HgGa4As4Se in R3m, +1.2% uniaxial strain along [1-100] / r2SCAN-L / computed smallest direct gap 0.261 eV
Pt7Ir in Fm-3m / r²SCAN / energy of formation 0.04 eV per atom
Zr3Rh2Cu in P4/mmm / SevenNet-0 (machine-learned potential) / energy of formation -0.51 eV per atom
Pt5S8Se2 in P-3m1 / r2SCAN+D3(BJ) / mean electron mass 0.28 electron masses
SmTi2FeN in P4/mmm, at 3 GPa / GGA-PBEsol / lattice constant a 3.988 Å / lattice constant c 4.737 Å / density 6.962 g/cm³ / mean distance to the nearest neighbour 2.234 Å
Au2AgSn in R3m / GGA-PBEsol (remark: without LO-TO splitting) / top optical phonon 160 cm⁻¹
LaY2Co4Ga2 in C2/m / r²SCAN / lattice constant a 10.27 Å / lattice constant b 4.181 Å / lattice constant c 7.998 Å / density 6.810 g/cm³ / mean distance to the nearest neighbour 2.554 Å / β of the conventional cell 100.8 °
BaRhIrSi2 in I-4m2 / PET-OMat-S (machine-learned potential) / volume 21.0 Å³ per atom
Sc2OsCu in P4/mmm / LDA / volume 16.0 Å³ per atom
Cd2Zn5Te7 in R3m, +0.5% biaxial strain in the (0001) plane / bond-order (force field) / volume 29.3 Å³ per atom
C12H14Ru in P212121 / r2SCAN+D3(BJ) / longest distance from H to its first shell of neighbours 1.099 Å
Sr2Mg2SiGe in Pmma / r²SCAN / density 3.455 g/cm³ / mean distance to the nearest neighbour 2.978 Å
C4H10Cl2N10Zn in C2/c, +2.4% biaxial strain in the (001) plane / ωB97X / computed smallest direct gap 10.50 eV
HgCd3S3Te in R3m, on the lattice of HgZn3S3Te / mTASK / computed smallest direct gap 0.793 eV
Co4Cu3 in I4/mmm / PET-OMat-S (machine-learned potential) / volume 11.3 Å³ per atom
TaPt6Ga in P4/mmm / r²SCAN / bulk modulus 254 GPa
TaCoNiGa in F-43m / r²SCAN (remark: doubtful: a missing or small moment may come from starting with too little spin, or none) / volume 12.9 Å³ per atom
MnFe2Pt2Ni5 in P4/mmm, +0.5% uniaxial strain along [100] / GGA-PBEsol / volume 11.9 Å³ per atom
TiMnIrGe in F-43m / GGA-PBEsol / shear modulus (Hill average) 107.8 GPa / Young's modulus (Hill average) 282.0 GPa / elastic constant C11 393.4 GPa / elastic constant C12 169.0 GPa / elastic constant C44 105.0 GPa / Poisson's ratio (Hill average) 0.307
Pb2MgSe3 in Immm / M08-SO / computed band gap 2.60 eV
CdAuF5 in P-1, -1.5% biaxial strain in the (001) plane / HSE / computed band gap 4.23 eV
MoPF6 in R-3 / HSE / computed band gap 3.44 eV
TaNb5C3Te6 in Cm / r2SCAN+D3(BJ) / density 8.009 g/cm³ / mean distance to the nearest neighbour 2.478 Å / lattice constant a 5.905 Å / lattice constant b 10.23 Å / lattice constant c 10.13 Å / β of the conventional cell 101.2 °
Ti2InN in R-3m / GGA-PBEsol / energy of formation -1.19 eV per atom
BaHfN2O8 in P-3m1 / SCAN / onset of strong absorption (10 per μm) 5.083 eV / reflectance at 589 nm 8.802 % / refractive index at 589 nm 1.844 / extinction coefficient at 589 nm 0.000 / refractive index at 193 nm 2.357 / extinction coefficient at 193 nm 0.368
Ti2FeIr2PdZnGa in I212121, +2.4% uniaxial strain along [100], other dimensions held / r²SCAN (remark: doubtful) / energy relative to the unstrained cell 7.184 meV/atom / uniaxial stress, positive in tension 5.893 GPa
CoPdNi5 in Imm2 / PET-OMat-S (machine-learned potential) (remark: without LO-TO splitting) / top optical phonon 266 cm⁻¹
Cs2YbBrCl3 in Cmcm / r2SCAN+D4 (remark: doubtful: it includes the strain energy of another functional's geometry) / energy of formation -2.58 eV per atom
In3AlN3Sb in P3m1 / rMS-RPBEl (remark: doubtful: it includes the strain energy of another functional's geometry) / energy of formation -0.03 eV per atom
Ag5Se2Cl in C2/m, +1.6% biaxial strain in the (001) plane / PET-OMat-S (machine-learned potential) / energy relative to the unstrained cell 2.264 meV/atom / mean in-plane stress, positive in tension 1.054 GPa
NiGe in Pm-3m / r²SCAN / transverse speed of sound in a polycrystal 1.073 km/s / elastic Debye temperature 156.5 K
MnRuRhGa in R3m, at 12 GPa / MACE-MPA-0 (machine-learned potential) / volume 13.2 Å³ per atom